{"compound": "AsPS₃", "space_group": "P1", "method": "r2SCAN, of the electrons alone", "refractive index anisotropy (Δn)": 0.673, "refraction index": 2.473}
{"compound": "LiGeI3", "space_group": "R3c", "method": "r2SCAN, of the electrons alone, at long wavelengths", "refractive index anisotropy (Δn)": 0.066, "refraction index": 2.640}
{"compound": "Ba2CaI3Cl3", "space_group": "P31m", "method": "r2SCAN, of the electrons alone, at long wavelengths", "refractive index anisotropy (Δn)": 0.008, "refraction index": 1.910}
{"compound": "CuBe₂AlTe₄", "space_group": "I4̄", "method": "r2SCAN, of the electrons alone, at long wavelengths", "refractive index anisotropy (Δn)": 0.008, "refraction index": 2.762}
{"compound": "ReTe₂", "space_group": "F4̄3m", "method": "r2SCAN, of the electrons alone, at long wavelengths", "refractive index anisotropy (Δn)": 0.000, "refraction index": 4.393}
{"compound": "wurtzite LiI", "method": "r2SCAN, of the electrons alone, at long wavelengths", "refractive index anisotropy (Δn)": 0.010, "refraction index": 1.752, "experiment": "LiI (Fm-3m): refractive index = 1.955 (at 589 nm, 298 K)"}
{"compound": "AlSeBr", "space_group": "Pmn21", "method": "r2SCAN, of the electrons alone", "refractive index anisotropy (Δn)": 0.155, "refraction index": 2.002}
{"compound": "PbGeBr₂Cl₂", "space_group": "P1", "method": "r2SCAN, of the electrons alone, at long wavelengths", "refractive index anisotropy (Δn)": 0.179, "refraction index": 2.112}